When Cu3Al2GaSe6 [C2, #5] is calculated with rVV10 (remark: doubtful: the cells may differ in a second way, such as a distortion that only some of them made, so their differences needn't come from the stated change), the average electron effective mass is 0.30 m₀.

We ran DFT-LDA on Hf2Te3SCl4 [Cm, #8] and found that its calculated E_gap is 0.67 eV.

When Ca4Hf3O10 [I4/mmm] is calculated with r²SCAN, the reciprocal of the direction-averaged inverse hole effective mass is 1.383 m₀.

When K2HgSiTe4 [I-42m, #121] is calculated with PET-MAD-S 1.6 (machine-learned potential), the lowest optical phonon frequency at Γ (imaginary shown as negative) is 28.10 1/cm.

When Pt2NiAl3 [P-4m2, #115] is calculated with DFT-LDA, the D(E) averaged from about 0.4 eV below to about 0.4 eV above E_F is 0.493 states/eV per atom.

When Li2CdGeTe4 [I-42m] is calculated with r²SCAN, the average electron effective mass is 0.26 m₀.

We ran MEAM (force field) on Ni7Cu2 [P-31m, #162] (remark: without LO-TO splitting) and found that its ω_max(Γ) is 278 1/cm.

We ran PET-OMAD-S (machine-learned potential) on Rh3Ru5 [I-4m2] and found that its heat of formation is 0.08 eV/atom.

When ordered Zr0.8Ti0.2Zn [P4/mmm, #123] is calculated with GGA-PBEsol, the optical reflectivity at a wavelength of 589 nm is 57.73 %, the index of refraction n for 589 nm light is 3.407, the extinction coefficient at 589 nm is 3.581, the index of refraction n for 193 nm light is 1.903 and the extinction coefficient at 193 nm is 1.901.

We ran r²SCAN on UPdSb [P6_3/mmc, #194] and found that its spin polarization near the Fermi level is 44.55 % and its highest spin magnetic moment among all atomic sites is 2.537 Bohr magnetons.

We ran HSE on Ca4H6BrCl [C2/m, #12] (ε_[010] = +3%, uniaxial) and found that its calculated E_gap is 2.63 eV.

When Sc5Ag4Si [P4/mmm] is calculated with HSE (remark: without LO-TO splitting), the ω_max(Γ) is 270 1/cm.

When Mn4Ir2Co [R-3m, #166] is calculated with r²SCAN, the average volume per atom is 14.7 A^3/atom.

When Hf2ZnAl [Amm2] is calculated with DFT-LDA, the heat of formation is -0.30 eV/atom.

When NbWMn4 [P-3m1, #164] is calculated with GGA-PBEsol, the calculated E_gap is 0.00 eV.

We ran DFT-LDA on Hf2MnAu9 [P4/mmm, #123] and found that its D(E) averaged from about 0.4 eV below to about 0.4 eV above E_F is 0.848 states/eV per atom, its spin polarization near the Fermi level is -19.35 % and its highest spin magnetic moment among all atomic sites is 4.212 Bohr magnetons.